First-principles data

At the r²SCAN+SOC level, Ba2Tl2O5 (Ima2) (-2.4% biaxial strain in the (001) plane) shows an energy relative to the unstrained cell of 9.693 meV/atom and a mean in-plane stress, positive in tension of -3.605 GPa.

At the LDA level, BiAlScLiO6 (R3, no. 146) shows a mean electronic relative permittivity of 5.196 and a long-wavelength refractive index (mean over directions) of 2.279.

According to PET-MAD-S 1.6 (machine-learned potential), NiCo3Rh2Ti2 (Fmmm, no. 69) (+2.4% uniaxial strain along [001]) has a volume of 12 Å³ per atom.

According to r2SCAN, SnInZn2Ba (I-4m2, no. 119) has a volume of 25 Å³ per atom.

At the vdW-DF-cx level, Sr2ZnGe3 (Cm) (remark: doubtful: it includes the strain energy of another functional's geometry) shows a formation energy of -0.5 eV per atom.

At the PBEsol+SOC level, Al3Rh2Mn (P4/mmm, no. 123) shows a net magnetic moment of 0.4 μB per atom.

According to PBEsol, PbGe7 (I-42m, no. 121) (remark: metallic, and in good metals electrons carry most of the heat; the lattice part leaves out scattering by electrons, so may be too high) has a lowest optical phonon at the zone centre (negative if imaginary) of 51.16 cm⁻¹, a mean lattice thermal conductivity at 300 K of 12.71 W/(m K), a lattice thermal conductivity across the c axis at 300 K of 13.34 W/(m K), a lattice thermal conductivity along the c axis at 300 K of 11.45 W/(m K) and a mean lattice thermal conductivity at 300 K with a single isotope of each element of 13.21 W/(m K).

At the r²SCAN+rVV10 level, BN (P-6m2) (remark: doubtful) shows a lattice constant c of 6.507 Å. In experiments on it, a = 2.504, c = 6.674 Å (α-BN, graphite type).